Simulation summary

Within r²SCAN, tetragonal BaIrRhB₂ (I-4m2) is found to have a volume of 18 Å³/atom. Within r²SCAN, K2ClBr (R-3m) (remark: without LO-TO splitting) is found to have a highest zone-center phonon frequency of 151 cm-1. Within HSE06+D3, monoclinic YHSeS (Pm) is found to have a volume of 23 Å³/atom. Within MACE-MPA-0 (machine-learned potential), tetragonal MgPd₄Zn₂Ga (P4/mmm) is found to have an elastic constant C44 of 65.97 GPa, a Poisson's ratio (Hill average) of 0.362, a longitudinal speed of sound in a polycrystal of 4.145 km/s, a transverse speed of sound in a polycrystal of 1.927 km/s and an elastic Debye temperature of 262.3 K. Within WC, tetragonal La₂NbVO₈ (I-4m2) (remark: doubtful: it includes the strain energy of another functional's geometry) is found to have an energy of mixing from LaVO4 and LaNbO4 in the I41/amd structure of 2.247 meV/atom. Within SevenNet-l3i5 (machine-learned potential), tetragonal Mn₄AlC (I422) is found to have an elastic constant C44 of 62.80 GPa, a Poisson's ratio (Hill average) of 0.281, a longitudinal speed of sound in a polycrystal of 5.822 km/s, a transverse speed of sound in a polycrystal of 3.212 km/s and an elastic Debye temperature of 488.0 K. BeAg2GeS4 (I-4) was studied in PET-MAD-S 1.6 (machine-learned potential), where its bulk modulus equals 64 GPa. Within HSEsol+SOC, rhombohedral ordered Mg₀.₂Cd₀.₈Te (R3m) (+0.75% [1-100] uniaxial strain) is found to have a computed band gap of 1.3 eV. Ti4Co2Al3Ga3 (I4/mmm) was studied in PBEsol, where its volume equals 14 Å³/atom. Within r²SCAN, orthorhombic YAl₃Si₂O₁₀ (Pnn2) (remark: without LO-TO splitting) is found to have a highest zone-center phonon frequency of 1037 cm-1. Within SevenNet-0 (machine-learned potential), rhombohedral WAu₅ (R32) (remark: without LO-TO splitting) is found to have a highest zone-center phonon frequency of 133 cm-1. Within LDA, CrB-type TaB is found to have a density of states within about 0.2 eV of the Fermi level of 0.215 states/eV per atom and a mean Fermi velocity of 6.482 10⁵ m/s. Within PBEsol, monoclinic SrCa₅Se₆ (C2/m) is found to have a computed band gap of 1.9 eV. trigonal ScGaAlN₃ (P-3m1) was studied in PBEsol (remark: without LO-TO splitting), where its highest zone-center phonon frequency equals 742 cm-1. Within r2SCAN+SOC, rhombohedral KAg₂YCl₆ (R-3) is found to have a formation energy of -1.8 eV/atom. Within r²SCAN, monoclinic CdAsS₂Br (C2/m) is found to have a volume of 24 Å³/atom.